When GeGaSbTe4 [R3m, rhombohedral] is calculated with rev-vdW-DF2, the formation enthalpy is -0.09 eV/atom.
When Mn2SSe [P-6m2, hexagonal] is calculated with LAK (remark: doubtful: it includes the strain energy of another functional's geometry), the formation enthalpy is -0.87 eV/atom.
We ran PBE on MnFe2CoNi8 [C2/m, monoclinic] and found that its formation enthalpy is -0.09 eV/atom.
We ran PBE+D3(BJ) on Al3B5As8 [Pm, monoclinic] (remark: doubtful: it includes the strain energy of another functional's geometry) and found that its formation enthalpy is 0.19 eV/atom.
When CrTaN2 [P4/mmm, tetragonal] (FM ordering) is calculated with PBE, the formation enthalpy is -0.71 eV/atom.
We ran LDA on BiSb3Se2Te4 [R3m, rhombohedral] and found that its formation enthalpy is -0.16 eV/atom.
We ran r2SCAN+rVV10 on YAlBN3 [Cmcm, orthorhombic] (remark: doubtful: it includes the strain energy of another functional's geometry) and found that its formation enthalpy is -1.06 eV/atom.
We ran MACE-MPA-0 (machine-learned potential) on Pb2ZrSnO6 [P4/mmm, tetragonal] and found that its formation enthalpy is -2.02 eV/atom.
When In2Au2O3S3 [C2, monoclinic] is calculated with PBEsol, the formation enthalpy is -0.54 eV/atom.
We ran r2SCAN on a two-dimensional structure of Bi2InSbSe6 and found that its formation enthalpy is -0.43 eV/atom.
We ran PBEsol on ScInN2 [Pm, monoclinic] and found that its formation enthalpy is -0.95 eV/atom.
When Pb2SSe [Amm2, orthorhombic] is calculated with LDA, the formation enthalpy is -0.59 eV/atom.
We ran r2SCAN on TaMo3S6Se2 [Pm, monoclinic] (remark: doubtful: it includes the strain energy of another functional's geometry) and found that its formation enthalpy is -0.97 eV/atom.
We ran PBE+D3(BJ) on Nb2Te3Se [P3m1, trigonal] and found that its formation enthalpy is -0.55 eV/atom.
When Zr3MoTi4Si8 [Pmm2, orthorhombic] is calculated with MACE-MPA-0 (machine-learned potential), the formation enthalpy is -0.50 eV/atom.
We ran LDA on Ge3C [P-4m2, tetragonal] and found that its formation enthalpy is 0.50 eV/atom.
When TaZr3Si3Ge [Pmm2, orthorhombic] is calculated with PET-MAD-S 1.6 (machine-learned potential), the formation enthalpy is -0.45 eV/atom.
We ran PBE+D3(BJ) on Mo2SSe2Te [P-3m1] and found that its formation enthalpy is -0.62 eV/atom.
When stishovite (SiO2) [P42/mnm] is calculated with r2SCAN (remark: doubtful: it includes the strain energy of another functional's geometry), the formation enthalpy is -2.91 eV/atom. Experimentally, SiO2 (P42/mnm) has a formation enthalpy of -874.4 kJ/mol (stishovite, 298 K).
We ran PBEsol on B12PbSn [P4/mmm, tetragonal] (remark: doubtful: it includes the strain energy of another functional's geometry) and found that its formation enthalpy is 0.17 eV/atom.
We ran r2SCAN+D3(BJ) on ScHO2 [P63/mmc, hexagonal] and found that its formation enthalpy is -2.81 eV/atom. Measurements on ScHO2 (orthorhombic) find a formation enthalpy of -1093.3 kJ/mol (298 K).
When Li4CaCdSn2 [R-3m, rhombohedral] is calculated with PBEsol, the formation enthalpy is -0.44 eV/atom.
When RuPdSi2 [P21, monoclinic] is calculated with PET-OMat-S (machine-learned potential), the formation enthalpy is -0.56 eV/atom.
When In2SiGeO7 [Cm, monoclinic] is calculated with PBEsol, the formation enthalpy is -2.03 eV/atom.
We ran r2SCAN on Zr3Al3C5 [P63/mmc, hexagonal] and found that its formation enthalpy is -0.75 eV/atom.
We ran SevenNet-l3i5+D3(BJ) (machine-learned potential) on Li2MgNb2O7 [I4/mmm] and found that its formation enthalpy is -2.35 eV/atom.
When SnPtS4 [P3m1] is calculated with SevenNet-l3i5 (machine-learned potential) (remark: doubtful: it includes the strain energy of another functional's geometry), the formation enthalpy is -0.34 eV/atom.
We ran PBEsol on Li2TaNbSe6 [R-3, rhombohedral] and found that its formation enthalpy is -0.76 eV/atom.
We ran PBE on ZnS [P63mc, hexagonal] (P63mc (form 1) before relaxation) (remark: doubtful: the k-mesh, or the interpolation on it, may be too coarse) and found that its formation enthalpy is -0.83 eV/atom. Experimentally, ZnS (phase not stated) has a formation enthalpy of -202.9 kJ/mol (298 K).
When In3Ag5O4 [C2/m, monoclinic] is calculated with PBE, the formation enthalpy is -0.26 eV/atom.
We ran r2SCAN on Zn6SeSTe4 [C222, orthorhombic] and found that its formation enthalpy is -0.65 eV/atom.
When Hf2Ag [I4/mmm, tetragonal] is calculated with PBEsol, the formation enthalpy is -0.14 eV/atom.